[r²SCAN] tetragonal Ti12In3Ga (P4/mmm, tetragonal): single-crystal elastic constant C11 = 116 GPa, single-crystal elastic constant C12 = 101 GPa, single-crystal elastic constant C13 = 91.0 GPa, single-crystal elastic constant C33 = 122 GPa, single-crystal elastic constant C44 = 85.1 GPa, single-crystal elastic constant C66 = 83.2 GPa
[r²SCAN] triclinic AgNpO2(SeO3) (P-1, triclinic): single-crystal elastic constant C11 = 151 GPa, single-crystal elastic constant C12 = 40.1 GPa, single-crystal elastic constant C13 = 30.5 GPa, single-crystal elastic constant C22 = 127 GPa, single-crystal elastic constant C23 = 23.6 GPa, single-crystal elastic constant C33 = 103 GPa
[r²SCAN] CaPd3F9 (Cc): single-crystal elastic constant C44 = 13.0 GPa, single-crystal elastic constant C55 = 23.3 GPa, single-crystal elastic constant C66 = 17.6 GPa, single-crystal elastic constant C15 = -9.2 GPa, single-crystal elastic constant C25 = 5.0 GPa, single-crystal elastic constant C35 = 3.1 GPa
[r²SCAN] rhombohedral CaBi2ZrO6 (R3, rhombohedral): single-crystal elastic constant C15 = -11.2 GPa
[r²SCAN] MgRu2P2 (I4/mmm): single-crystal elastic constant C11 = 309 GPa, single-crystal elastic constant C12 = 146 GPa, single-crystal elastic constant C13 = 102 GPa, single-crystal elastic constant C33 = 256 GPa, single-crystal elastic constant C44 = 43.5 GPa, single-crystal elastic constant C66 = 147 GPa
[r2SCAN+rVV10] orthorhombic Ba3AlSb3 (Cmce, orthorhombic): single-crystal elastic constant C44 = 15.2 GPa, single-crystal elastic constant C55 = 11.5 GPa, single-crystal elastic constant C66 = 14.8 GPa
[r²SCAN] Zn8Ga2Al (C2/m): single-crystal elastic constant C11 = 79.1 GPa, single-crystal elastic constant C12 = 47.8 GPa, single-crystal elastic constant C13 = 63.7 GPa, single-crystal elastic constant C22 = 115 GPa, single-crystal elastic constant C23 = 39.8 GPa, single-crystal elastic constant C33 = 199 GPa
[r2SCAN+rVV10] triclinic C10H15Cl (P-1, triclinic): single-crystal elastic constant C45 = -0.3 GPa, single-crystal elastic constant C46 = 1.1 GPa, single-crystal elastic constant C56 = -1.4 GPa
[r2SCAN+rVV10] trigonal CaZn2Bi2 (P-3m1, trigonal): single-crystal elastic constant C11 = 82.2 GPa, single-crystal elastic constant C12 = 32.6 GPa, single-crystal elastic constant C13 = 25.7 GPa, single-crystal elastic constant C33 = 73.6 GPa, single-crystal elastic constant C44 = 0.4 GPa, single-crystal elastic constant C14 = -2.0 GPa
[r²SCAN] orthorhombic VCr2B4 (Immm, orthorhombic): single-crystal elastic constant C44 = 230 GPa, single-crystal elastic constant C55 = 240 GPa, single-crystal elastic constant C66 = 260 GPa
[r2SCAN+rVV10] SCl2 (P212121): single-crystal elastic constant C44 = 5.8 GPa, single-crystal elastic constant C55 = 9.0 GPa, single-crystal elastic constant C66 = 7.0 GPa
[r²SCAN] tetragonal MgRhAu2 (P4/mmm, tetragonal): single-crystal elastic constant C11 = 196 GPa, single-crystal elastic constant C12 = 121 GPa, single-crystal elastic constant C13 = 130 GPa, single-crystal elastic constant C33 = 193 GPa, single-crystal elastic constant C44 = 85.8 GPa, single-crystal elastic constant C66 = 56.5 GPa
[r²SCAN] La2Co3CuAs4 (P-4m2): single-crystal elastic constant C11 = 199 GPa, single-crystal elastic constant C12 = 62.6 GPa, single-crystal elastic constant C13 = 80.0 GPa, single-crystal elastic constant C33 = 196 GPa, single-crystal elastic constant C44 = 81.9 GPa, single-crystal elastic constant C66 = 53.0 GPa
[r²SCAN] rhombohedral YFeCo2 (R-3m, rhombohedral): single-crystal elastic constant C11 = 174 GPa, single-crystal elastic constant C12 = 109 GPa, single-crystal elastic constant C13 = 87.8 GPa, single-crystal elastic constant C33 = 229 GPa, single-crystal elastic constant C44 = 53.5 GPa, single-crystal elastic constant C14 = 11.6 GPa
[r2SCAN+rVV10] Ba2P7Cl (P21/m): single-crystal elastic constant C46 = -6.4 GPa
[r²SCAN] orthorhombic RaGe6N8 (Imm2, orthorhombic): single-crystal elastic constant C44 = 56.3 GPa, single-crystal elastic constant C55 = 105 GPa, single-crystal elastic constant C66 = 66.0 GPa
[r2SCAN+rVV10] KAs4O6Cl (P6/mmm): single-crystal elastic constant C11 = 167 GPa, single-crystal elastic constant C12 = 65.4 GPa, single-crystal elastic constant C13 = 10.2 GPa, single-crystal elastic constant C33 = 45.5 GPa, single-crystal elastic constant C44 = 2.8 GPa
[r²SCAN] orthorhombic BaAg3Al5 (Cmcm, orthorhombic): single-crystal elastic constant C11 = 112 GPa, single-crystal elastic constant C12 = 53.5 GPa, single-crystal elastic constant C13 = 41.7 GPa, single-crystal elastic constant C22 = 132 GPa, single-crystal elastic constant C23 = 50.9 GPa, single-crystal elastic constant C33 = 112 GPa
[r²SCAN] tetragonal Y4Sc (I4/mmm, tetragonal): single-crystal elastic constant C11 = 78.9 GPa, single-crystal elastic constant C12 = 9.8 GPa, single-crystal elastic constant C13 = 34.5 GPa, single-crystal elastic constant C33 = 57.1 GPa, single-crystal elastic constant C44 = 38.9 GPa, single-crystal elastic constant C66 = 27.2 GPa
[r2SCAN+rVV10] monoclinic Ba3As4O (P21/c, monoclinic): single-crystal elastic constant C11 = 46.4 GPa, single-crystal elastic constant C12 = 22.1 GPa, single-crystal elastic constant C13 = 23.2 GPa, single-crystal elastic constant C22 = 51.8 GPa, single-crystal elastic constant C23 = 27.9 GPa, single-crystal elastic constant C33 = 64.1 GPa
[r²SCAN] orthorhombic ScAuAl (Pnma, orthorhombic): single-crystal elastic constant C44 = 75.3 GPa, single-crystal elastic constant C55 = 43.2 GPa, single-crystal elastic constant C66 = 45.4 GPa
[r2SCAN+U] Ca2TiVO6 (P21/c): single-crystal elastic constant C46 = -1.8 GPa
[r²SCAN] monoclinic NaBaB5O9 (P21/c, monoclinic): single-crystal elastic constant C46 = 4.9 GPa
[r2SCAN+rVV10] orthorhombic C3H6AgClN4 (Pnma, orthorhombic): single-crystal elastic constant C11 = 31.7 GPa, single-crystal elastic constant C12 = 5.1 GPa, single-crystal elastic constant C13 = 20.0 GPa, single-crystal elastic constant C22 = 29.6 GPa, single-crystal elastic constant C23 = 4.6 GPa, single-crystal elastic constant C33 = 60.0 GPa
[r²SCAN] orthorhombic La2CoPt (Amm2, orthorhombic): single-crystal elastic constant C11 = 81.9 GPa, single-crystal elastic constant C12 = 51.4 GPa, single-crystal elastic constant C13 = 62.3 GPa, single-crystal elastic constant C22 = 83.0 GPa, single-crystal elastic constant C23 = 45.8 GPa, single-crystal elastic constant C33 = 81.2 GPa
[r²SCAN] monoclinic Mg8Ga2Sn (C2/m, monoclinic): single-crystal elastic constant C44 = 20.9 GPa, single-crystal elastic constant C55 = 14.6 GPa, single-crystal elastic constant C66 = 20.3 GPa, single-crystal elastic constant C15 = -12.0 GPa, single-crystal elastic constant C25 = 3.9 GPa, single-crystal elastic constant C35 = -4.0 GPa
[r2SCAN+rVV10] monoclinic Sc5HfSb6 (C2/m, monoclinic): single-crystal elastic constant C11 = 135 GPa, single-crystal elastic constant C12 = 41.0 GPa, single-crystal elastic constant C13 = 56.4 GPa, single-crystal elastic constant C22 = 136 GPa, single-crystal elastic constant C23 = 56.9 GPa, single-crystal elastic constant C33 = 119 GPa
[r²SCAN] MgPt2Al2 (Pmmn): single-crystal elastic constant C44 = 59.8 GPa, single-crystal elastic constant C55 = 53.9 GPa, single-crystal elastic constant C66 = 12.8 GPa
[r2SCAN+rVV10] triclinic C12H8AgN3O3S (P-1, triclinic): single-crystal elastic constant C45 = 5.2 GPa, single-crystal elastic constant C46 = 1.4 GPa, single-crystal elastic constant C56 = 2.1 GPa
[r²SCAN] tetragonal Ag4SeF3 (I4/mmm, tetragonal): single-crystal elastic constant C11 = 105 GPa, single-crystal elastic constant C12 = 57.9 GPa, single-crystal elastic constant C13 = 65.3 GPa, single-crystal elastic constant C33 = 141 GPa, single-crystal elastic constant C44 = 1.5 GPa, single-crystal elastic constant C66 = 3.1 GPa
[r2SCAN+rVV10] triclinic Rh(O2)F4 (P-1, triclinic): single-crystal elastic constant C44 = 3.7 GPa, single-crystal elastic constant C55 = 7.3 GPa, single-crystal elastic constant C66 = 14.9 GPa, single-crystal elastic constant C14 = -0.8 GPa, single-crystal elastic constant C15 = 1.1 GPa, single-crystal elastic constant C16 = 0.4 GPa
[r²SCAN] triclinic Eu2Cu(SO4)2(TeO3)2 (P-1, triclinic): single-crystal elastic constant C11 = 116 GPa, single-crystal elastic constant C12 = 23.7 GPa, single-crystal elastic constant C13 = 44.2 GPa, single-crystal elastic constant C22 = 97.0 GPa, single-crystal elastic constant C23 = 39.5 GPa, single-crystal elastic constant C33 = 83.7 GPa